DFT results

cubic GaAs, C dopant on an As site adjacent to a vacant Ga site (C_As–Va_Ga), net spin moment: 1 μB for charge -1, 2 μB for charge -2, metastable defect configuration for charge -1
functional: hybrid DFT (HSE06)
remark: may be a broken-symmetry spin state; the pair isn't bound at some charges; such values missed their lab check
ħΩ (charge -1, -1/-2 configuration coordinate): 10 meV
Franck–Condon shift d_FC in charge state -2, from the geometry of charge state -1: 0.20 eV
dimensionless Huang–Rhys coupling constant S for the defect relaxing in charge state -2 from its charge -1 geometry: 16
ħΩ (charge -2, -1/-2 configuration coordinate): 12 meV
emission bandwidth at 0 K for electron capture by a center of charge -1: 0.11 eV

clean Ru(0001) surface, band of the C-O stretch of O bonded to C and Ru (one mode per cell) at the reacting site after the step CoCp(CO)2 → Co(C5H5)(CO)* + CO*, cell area 1.0 nm²
functional: r2SCAN+rVV10
remark: the product may have lower forms
average length of the stretching bonds: 1.239 Å
Cartesian IFC between the bonded atoms in the bond direction: 50.2 eV/Å²

w-AlN, Li dopant on an Al site adjacent to a Mg dopant on an Al site (Li_Al–Mg_Al), most stable geometry for each charge state
functional: DFT (r2SCAN)
remark: the pair may not be bound; not checked against measurements
lowest eigenvalue of the elastic dipole tensor in charge state -2, with the Fermi level at the VBM (positive for lattice expansion): -6.5 eV
P_2 (principal elastic dipole components ordered P_1 ≤ P_2 ≤ P_3, positive = expansive), q = -2, E_F = E_VBM: 21.6 eV
largest eigenvalue of the defect force-dipole tensor at charge -2, with the Fermi level at the valence band edge (positive when the defect expands the lattice): 21.8 eV

amorphous mixed oxide of indium, gallium and zinc in the atomic proportions 5:1:3, In atom (bonded to 5 O; 3.99 Å from the defect) at an O vacancy holding one H (charge -1; as H on metal; the missing O was bonded to 4 In; nearest metals In at 1.8 Å, In at 1.9 Å, In at 2.1 Å, In at 2.8 Å and Ga at 3.7 Å)
functional: HSE06 on r2SCAN geometries
remark: such values missed their lab check, which had only other elements; a learned potential made the glass; it may ionize in a larger cell; metals trap two of the electrons, and in HSE06 such forms are almost never as stable as charge +1
C_Q (e²qQ/h) of ¹¹⁵In: 285 MHz